Calculated properties

Formula, Space group, Case, Functional, Remark, Result
isolated Mg adatom on NH-terminated TiN(111) (1 ML NH on the sites of the next N layer), -, -, r2SCAN+rVV10, an idealized termination, distance to the nearest N atom (at its lowest site) 2.08 Å; height above the clean surface's outermost atom (at its lowest site) 0.27 Å; Bader charge (at its lowest site) 1.12 e; magnitude of its Hirshfeld spin moment (at its lowest site) 0.57 μB
"amorphous mixed oxide of indium, gallium and zinc in the atomic proportions 4:1:1", -, "In atom (bonded to 6 O; 2.87 Å from the defect) at interstitial H (charge +1; as a hydroxyl; nearest metals In at 2.7 Å, Zn at 2.7 Å, Zn at 2.8 Å, In at 2.8 Å and In at 2.9 Å)", r2SCAN, "not checked against measurements; a learned potential made the glass; without the cell's charged background, about 0.2 eV higher per unit of positive charge; with the core hole its sign may differ", initial-state In 1s binding-energy shift (relative to its element's mean in the defect-free film) 0.20 eV; initial-state In 1s binding-energy shift (relative to the same atom without the defect) 0.25 eV
reaction Ru(CH2CHCH2)2(cod)* → Ru(CH2CHCH2)(cod)* + CH2CHCH2* on Ru(0001) precovered with 7.5 O per nm², -, "1.59 nm² cell, cod: 1,5-cyclooctadiene", rev-vdW-DF2, the saddle is mainly another motion than the bond's breaking, Ru-C distance in the transition state (breaking bond) 2.60 Å; magnitude of the transition state's imaginary frequency (rigid slab) 93 cm-1; net Bader charge on the adsorbate in the transition state 0.53 e; zero-point correction to the forward barrier -0.05 eV
wurtzite AlN, P63mc, "Ge on Al's site next to a vacancy of Al, charge -1, spin 1/2, about Cs symmetry, nucleus: Al with 4 N at 1.87 to 1.93 Å, 1.87 Å from the atom with the most spin, mean of 2 alike", HSE06, the isotropic part lacks core polarization, isotropic ²⁷Al hyperfine coupling a -28.5 MHz; axial ²⁷Al hyperfine coupling b (A∥ = a + 2b) 0.94 MHz
Si2N2O, Cmc21, "C on N's site next to N on O's site, charge +1, spin 1/2, about C1 symmetry, nucleus: Si with 4 N at 1.69 to 1.87 Å, 1.87 Å from the atom with the most spin", HSE06, -, net spin on the atom (in its Voronoi cell) 0.004 electrons; net s spin on the atom (in its PAW sphere) -0.002 electrons; net p spin on the atom (in its PAW sphere) -0.004 electrons; net d spin on the atom (in its PAW sphere) 0.003 electrons
amorphous Ga-Zn-O with Ga:Zn = 1:1, -, "Ga atom (bonded to 4 O; 2.99 Å from the defect) at an O vacancy with one H 2.2 Å away (charge -1; as H on metal; the missing O was bonded to 2 Ga and 2 Zn; the metals nearest to the vacant site are Ga at 1.4 Å, Ga at 1.6 Å, Zn at 2.1 Å, Zn at 2.6 Å and Zn at 2.7 Å)", LAK on r2SCAN geometries, such values missed their lab check; a learned potential made the glass; metals trap two of the electrons, quadrupole coupling C_Q of ⁷¹Ga -18.2 MHz
"the aqueous oxidation of the Si-Ge bond of Si(OH)2-Ge on an edge of a ten-atom cage cut from silicon and capped with H, as on a (100) face, with Si elsewhere (a cluster model of SiGe) by HO2⁻", -, "3 further explicit waters, etchant at 1 mol/L, multistep oxidation", LC-ωPBE-D3(BJ)/SMD//B3LYP-D4, this method missed its lab check, "Gibbs energy of the reactant complex relative to the separated reactants (25 °C) -19.3 kJ/mol; Gibbs energy of the first transition state relative to the separated reactants (Si-O forms, 25 °C) 27.7 kJ/mol; Gibbs energy of the intermediate relative to the separated reactants (adduct, 25 °C) 3.2 kJ/mol; Gibbs energy of the second transition state relative to the separated reactants (Ge-O forms, Si-Ge breaks, O-O breaks and H transfer, 25 °C) 36.2 kJ/mol; Gibbs energy of the product complex relative to the separated reactants (25 °C) -448.0 kJ/mol"
perovskite-phase BaTiO3 with Pb occupying 6 of the Ba sites in 8 formula units, -, "one special quasirandom structure, stress-free, space group P4mm", r2SCAN+rVV10, not checked against measurements, share of O in the valence band edge 0.66; share of Pb in the valence band edge 0.33; share of Ti in the conduction band edge 0.98
"amorphous mixed oxide of indium, gallium and zinc in the atomic proportions 2:3:1", -, "In atom (bonded to 5 O at 2.10 to 2.20 Å), defect-free, melt-quenched sample 7", r2SCAN, "such values missed their lab check, which had only other elements; a learned potential made the glass", quadrupole coupling C_Q of ¹¹⁵In 201 MHz; field-gradient asymmetry η 0.22
Ga vacancy (V_Ga) near the heterojunction of pseudomorphic Al0.25Ga0.75N with GaN(0001), -, "4.2 Å into the Al0.25Ga0.75N from interface 1, the Ga face, (0001), of GaN against Al0.25Ga0.75N, at a site bonded to 4 N, Fermi level at the VBM of GaN, against α-Ga", HSE06, one site in one model; a hybrid's energy for a metal is a doubtful reference; not checked against measurements, formation energy (charge 0) 7.84 eV; formation energy (charge -1) 9.25 eV; formation energy (charge -2) 11.01 eV; formation energy (charge -3) 13.19 eV
"Ta/Cu(100), single adatom at a close-packed step", -, -, RPBE, "the same calculation in r2SCAN+rVV10 missed its lab check on metal adatoms; the adatom is metastable, as it's lower once it enters or rearranges the surface; functionals disagree on its spin", "adsorption energy at the step's foot, from the free atom (negative if bound) -4.555 eV"
"hydrated F⁻ cleaving the Si-Si bond of SiH3-SiH3, a cluster model of silicon", -, "microsolvated with 1 extra H2O, 1 mol·L⁻¹ etchant, associative (via adduct)", PBE0-D3(BJ)/SMD//B3LYP-D4, "this method missed its lab check; in ωB97M-V/SMD it lies below a neighboring minimum, so is no barrier from that side; with so few waters the separated reactants lie too high, so the etchant seems too reactive", "Gibbs energy of the first transition state relative to the separated reactants (Si-F forms, 25 °C) 24.1 kJ/mol"
gas-phase dissociative electron attachment e⁻ + SnH3(NEt2) → SnH2(NEt2)⁻ + H, -, -, CCSD(T)//ωB97X-D3(BJ), not checked against measurements, thermochemical threshold energy at 0 K 1.11 eV
tantalum disilicide (TaSi2), #180, "one Cl atom captured by the Si monovacancy, Cl adjacent to 5 Ta and 7 Si", r2SCAN, "rough, from a coarse k-mesh", relaxation volume 4.0 Å³
amorphous In-Ga-Zn oxide (In:Ga:Zn = 1:2:1), -, "In atom (bonded to 5 O; 2.58 Å from the defect) at an O vacancy holding one H (charge +1; as H on metal; the missing O was bonded to 1 In and 2 Ga; nearest metals Ga at 1.7 Å, In at 2.7 Å, Ga at 2.9 Å, Ga at 3.0 Å and Zn at 3.1 Å)", r2SCAN, "such values missed their lab check, which had only other elements; a learned potential made the glass", quadrupole coupling C_Q of ¹¹⁵In 314 MHz; field-gradient asymmetry η 0.17
HfO2/SiO2/(001) Si heterostructure, -, O atom (bonded to 3 Hf at 2.03 to 2.17 Å; 5.2 Å from the defect's centre; 1.1 Å into the amorphous HfO2 from the SiO2/HfO2 interface nearest the channel's upper face) at an O vacancy (charge 0; 0.1 Å into the amorphous SiO2 from the SiO2/HfO2 interface nearest the channel's upper face) in a stack, HSE06 ΔSCF, atoms' shifts narrowly missed their lab check; one small model of the interface; includes this model's interface dipole, core-level O 1s binding-energy shift (relative to the mean line inside the amorphous SiO2 on the channel's upper face without the defect) -1.51 eV
interphase-boundary diffusion of Si along coincidence-matched Ru(0001)/Ti-terminated TiN(111), -, "near-coincidence 16:13 cell, rotated through 13.9°, TiN layer under 0.3% and 0.3% in-plane strain", r2SCAN, this method missed its lab check; an idealized interface, "activation energy including any defect formation (along [2-1-10]) 3.55 eV; activation energy including any defect formation (along [01-10]) 3.55 eV; activation energy in the easiest direction minus the bulk's -0.77 eV; activation energy in the easiest direction minus the bulk's, plus the segregation energy -1.38 eV"
B segregant at the Σ11 (113)[1-10] STGB in fcc Au, -, areal solute density 1/0.71 nm⁻², PBEsol, only its sign in r2SCAN was checked against measurements, Rice-Wang change in the work of separation per solute atom (negative if embrittling) (solute left where the cleavage finds it) -0.16 eV
"amorphous mixed oxide of indium, gallium and zinc in the atomic proportions 2:1:1", -, "O atom (bonded to 1 In and 2 Ga; to 1 In, 1 Ga and 1 Zn without the defect; 2.08 Å from the defect) at an O vacancy (charge +2; the missing O was bonded to 1 In, 2 Ga and 1 Zn; nearest metals Ga at 2.1 Å, Ga at 2.3 Å, In at 2.7 Å, Ga at 3.0 Å and Zn at 3.0 Å)", LAK on r2SCAN geometries, such values missed their lab check; a learned potential made the glass; includes a lasting rearrangement of the glass, quadrupole coupling C_Q of ¹⁷O 6.05 MHz
amorphous Ga-Zn-O with Ga:Zn = 1:5, -, "O atom (bonded to 2 Ga and 2 Zn; 2.97 Å from the defect) at an O vacancy (charge 0; the missing O was bonded to 2 Ga and 1 Zn; nearest metals Ga at 1.5 Å, Ga at 1.5 Å, Zn at 2.1 Å, Zn at 3.0 Å and Zn at 3.4 Å)", HSE06 on r2SCAN geometries, "such values missed their lab check; a learned potential made the glass; the sign means little, as η is near 1", quadrupole coupling C_Q of ¹⁷O 2.94 MHz
hydroxylated m-HfO2(001) at a bridging OH coverage of 7.6 nm⁻², -, "surface Hf atom (bonded to 7 O; 1.4 Å below the adsorbate-free surface's top heavy atom) beside reacted XeF2 (split into Xe (with no bond to the surface) and 2 × F (on Hf)), at a coverage of 0.95/nm²", r2SCAN ΔSCF on r2SCAN+rVV10 geometries, "its lab check passed, but had no case like this; its calibration, in a metal, may not carry over; other products may be lower; less sure for a transition metal in a compound", "core-level Hf 4f7/2 binding energy (from the vacuum level of the adsorbate-free surface, calibrated to one measured line) 21.13 eV"
dinickel silicide (Ni2Si), #62, "freestanding [001]-oriented nanowire, 0.76 nm in diameter,, modeled as a periodic Ni20Si10 cell of 30 atoms", PBEsol on rescaled r2SCAN geometries, this method missed its lab check on elements' work functions, work function 4.76 eV
CH2C(O)CHCHCHC* + O* -> CH2C(O)CCHCHC* + OH* on Pt (111), -, -, rev-vdW-DF2, not checked against measurements, reaction energy (each species adsorbed separately) 0.15 eV
"amorphous mixed oxide of indium, gallium and zinc in the atomic proportions 1:1:2", -, "Ga atom (bonded to 4 O; 3.46 Å from the defect) at an O vacancy holding one H (charge -1; as H on metal; the missing O was bonded to 2 Ga and 1 Zn; nearest metals Ga at 1.5 Å, Ga at 1.7 Å, Zn at 2.1 Å, Zn at 3.2 Å and Zn at 3.4 Å)", LAK on r2SCAN geometries, "such values missed their lab check; a learned potential made the glass; metals trap two of the electrons, and in HSE06 such forms are almost never as stable as charge +1", quadrupole coupling C_Q of ⁷¹Ga 11.2 MHz